{"formula": "gas-phase dissociative electron attachment e⁻ + Ti(NHMe)(OMe)3 → Ti(OMe)3⁻ + NHMe", "xc": "r2SCAN-D4//ωB97X-D3(BJ)", "remark": "not checked against measurements", "thermochemical threshold energy at 0 K [eV]": 3.26}
{"formula": "amorphous InGaZnO4", "case": "Zn atom (bonded to 3 O and 1 H; to 4 O without the defect; 1.73 Å from the defect) at interstitial H (charge -1; as H on metal; nearest metals Zn at 1.7 Å, Zn at 1.7 Å, Zn at 2.6 Å, Zn at 2.8 Å and Zn at 3.3 Å)", "xc": "r2SCAN meta-GGA", "remark": "such values missed their lab check; a learned potential made the glass; usually not the lowest form at this charge; includes a lasting rearrangement of the glass", "quadrupole coupling C_Q of ⁶⁷Zn [MHz]": 23.5, "field-gradient asymmetry η": 0.69}
{"formula": "Ru", "sg": "P63/mmc", "case": "randomly placed Al atoms on Ru sites, 6.2 per 100 lattice sites, atoms at rest, averaged over directions", "xc": "r2SCAN + Kubo-Greenwood on PBEsol geometries", "remark": "not checked against measurements", "residual resistivity [μΩ cm]": 42.8, "residual resistivity per defect concentration [μΩ cm per % of sites]": 6.8}
{"formula": "Si", "sg": "Fd-3m", "case": "interstitial H at the coherent twin boundary on (111), charge +1, relative to its lowest site in the bulk", "xc": "PBEsol on rescaled r2SCAN geometries (VASP)", "remark": "not checked against measurements", "site energy (0.0 Å from the fault's middle, beside 2 Si) [eV]": -0.054}
{"formula": "calcium- and zirconium-codoped wurtzite AlN, with 16.7% and 16.7% of cation sites occupied, respectively", "case": "film orientation (0001), -2% biaxial strain, Al32Ca8Zr8N48 simulation cell, one quasi-random structure", "xc": "r2SCAN+rVV10", "effective coordination number of N": 3.5, "mean bond length of N [Å]": 1.934}
{"formula": "anatase polymorph of TiO2 with 1 Sc and 1 V incorporated substitutionally at Ti sites for every 16 formula units", "case": "most favorable arrangement found, P1 symmetry, no external stress", "xc": "r2SCAN+rVV10", "remark": "not checked against measurements", "mean bond length of Ti [Å]": 1.944, "shortest bond of Ti [Å]": 1.787, "effective coordination number of Ti": 5.9, "largest displacement of Ti from its ideal site [Å]": 0.22, "mean bond length of V [Å]": 1.821, "shortest bond of V [Å]": 1.697}
{"formula": "NiSi2", "case": "[11-2]-oriented open step edge on the (111) face, fluorite structure, unreconstructed, terrace ending in a whole Si-Ni-Si layer, one layer high, from the vicinal (132) surface with terraces 7.6 Å wide, lowest-energy edge termination in PBEsol at midway chemical potentials, whose least coordinated atom is Si with 5 neighbours, stoichiometric, mean over the Si atoms with 7 neighbours within 2.80 Å", "xc": "DFT (PBEsol)", "outward displacement from the bulk site (normal to the vicinal surface) [Å]": -0.03, "mean change in its bond lengths from the bulk [%]": -0.7}
{"formula": "pristine W(110)", "case": "surface W atom (bonded to 10 W, and to N of the adsorbate; 0.1 Å above the adsorbate-free surface's top heavy atom; one of 2 alike) beside reacted Sn(NMe2)4 (split into C4H12N2Sn (on W) and 2 × C2H6N (on W)), areal coverage of 0.88 per square nanometer", "xc": "RPBE ΔSCF on r2SCAN+rVV10 geometries", "remark": "its lab check passed, but had no case like this; other products may be lower", "core-level W 4f7/2 binding energy (from the Fermi level, calibrated to one measured line) [eV]": 31.20, "core-level W 4f7/2 binding-energy shift (relative to the substrate's own line) [eV]": -0.19}